Calculated properties

single Ru adatom on 1 ML pseudomorphic Ni/Cu(100) by PBEsol (remark: the same calculation in r2SCAN+rVV10 missed its lab check on metal adatoms; the added element's arrangement is assumed; one such structure, met by chance) => adsorption energy referenced to the free atom, for the incorporated or reconstructed state -6.509 eV
a single Cu adatom on Si(100)-(2×1), with one Cl on each dimer atom by r²SCAN+rVV10 (remark: this method missed its lab check on metal adatoms; may depend on the cell and k-mesh; one such structure, met by chance) => adsorption energy referenced to the free atom, for the incorporated or reconstructed state -2.335 eV
homoepitaxial Mo adatom at a close-packed step of Mo(110), Bi solute atoms sitting in every other site of the step edge by r²SCAN+rVV10 (remark: this method missed its lab check on metal adatoms; the slab's magnetism may be an artefact; the added element's arrangement is assumed; one such structure, met by chance) => adsorption energy referenced to the free atom, for the incorporated or reconstructed state -5.832 eV